Simulation summary

stannite Cu$_{2}$ZnSiTe$_{4}$ [I-42m], In substitutional on Si, 1 out of 4 by MACE-MPA-0 (machine-learned potential) → substitution energy E$_{sub}$ -0.51 eV